Calculated properties

r²SCANh predicts that BiAl3HgSb2Te (#25) has a computed E_g of 0.3 eV. an optimally tuned hybrid with spin-orbit coupling predicts that Zn4B6O13 (#217) has a computed E_g of 7.1 eV. Experimentally, it has a band gap of 5.8 eV. HSE06 predicts that Mo3W8Ga6Te5Se6S17 (#143) has a computed E_g of 0.9 eV. HSE06 predicts that AuBiPb2CaS5 (#8) has a computed E_g of 1.7 eV. r²SCAN+rVV10 gives Ho3AsSeS (#156) (remark: 4f levels left out) a computed E_g of 0.0 eV. HSE06+D3 gives VLi2Te2 (#166) a computed E_g of 2.5 eV. HSE06 gives Ba3ZnTa2O9 (P-3m1) a computed E_g of 5.0 eV. an optimally tuned hybrid with spin-orbit coupling predicts that Ru3Hf2Sb2 (#160) has a computed E_g of 0.8 eV. r²SCANh gives MgCa3S4 (#123) a computed E_g of 3.4 eV. HSE06 predicts that silver niobium oxide (#161) has a computed E_g of 3.4 eV. Experimentally, AgNbO3 (phase not stated) has a band gap of 2.9 eV. r²SCAN+rVV10 gives Ac2SnO (P4/nmm) a computed E_g of 0.0 eV. r²SCAN+U gives MnNi3O6 (#146) a computed E_g of 1.1 eV.